DFT results

1. Ba-Ni-Au compound BaNi4Au8 (I4/mmm, no. 139), neutral interstitial B (B_{i}), 26-atom cell, μi = μi(pure element): DFT-PBEsol (remark: doubtful: it relaxed to a cell whose proportions differ from the given one's by over 8%) formation energy 0.91 eV
2. In2GaSb3 (Cm), neutral Sb interstitial, 30-atom cell, from the pure elements: DFT-PBEsol (remark: doubtful) formation energy 2.06 eV
3. barium magnesium silver silicide BaMg2AgSi (I4mm, no. 107), neutral Si on the Mg site (Si_{Mg}), 25-atom cell, μi = μi(pure element): r2SCAN+SOC (remark: doubtful: it includes the strain energy of another functional's geometry) formation energy 0.40 eV
4. Ag-Ga-Al compound AgGa3Al (P63mc, no. 186), neutral vacant Ga site (Va_{Ga}) (next to 3 Ag and 9 Ga), 40-atom cell, μi = μi(pure element): DFT-PBEsol (remark: doubtful) formation energy 0.54 eV
5. calcium platinum rhodium germanide Ca3Pt2Rh2Ge4 (Immm, no. 71), neutral Pt on the Rh site (Pt_{Rh}), 33-atom cell, μi = μi(pure element): hybrid DFT (HSE06) (remark: doubtful: it includes the strain energy of another functional's geometry) formation energy 0.15 eV
6. Ac2SiBr2, neutral Ac vacancy in a sheet, 35-atom cell, from the pure elements: r2SCAN+D4 (remark: doubtful: it includes the strain energy of another functional's geometry) formation energy 5.55 eV
7. strontium palladium copper antimonide Sr2PdCu4Sb3 (P-4m2, no. 115), neutral interstitial Sr (Sr_{i}), 30-atom cell, μi = μi(pure element): DFT (r2SCAN) formation energy 3.12 eV
8. titanium vanadium molybdenum oxide TiV2MoO10 (P4, no. 75), neutral interstitial Cu (Cu_{i}), 28-atom cell, μi = μi(pure element): r2SCAN+rVV10 (remark: doubtful: it includes the strain energy of another functional's geometry) formation energy 0.41 eV